Ca2ZrSnO6 [R3], holes in the valence band
functional: r2SCAN + SOC
remark: The holes are so heavy that they may hop rather than move in bands, which the calculation assumes
Seebeck coefficient (1e+18 cm⁻³ doping, 300 K): 819 μV K⁻¹
Seebeck coefficient (1e+19 cm⁻³ doping, 300 K): 621 μV K⁻¹
Seebeck coefficient (1e+20 cm⁻³ doping, 300 K): 422 μV K⁻¹
Seebeck coefficient (1e+21 cm⁻³ doping, 300 K): 225 μV K⁻¹

MnPtTeO6 [P-31c]
functional: r2SCAN+U
root-mean-square displacement of Mn along one axis at 0 K: 0.044 angstrom
root-mean-square displacement of Pt along one axis at 0 K: 0.025 angstrom
root-mean-square displacement of Te along one axis at 0 K: 0.028 angstrom
root-mean-square displacement of O along one axis at 0 K: 0.053 angstrom

Ti2GeSi [P21/m], for T = 600 K
functional: r2SCAN
50% thermal conductivity accumulation frequency: 102 cm-1
90% thermal conductivity accumulation frequency: 226 cm-1

BaSr5Te6 [C2/m]
functional: r2SCAN+rVV10
remark: without LO-TO splitting
highest Γ-point phonon frequency: 145 cm-1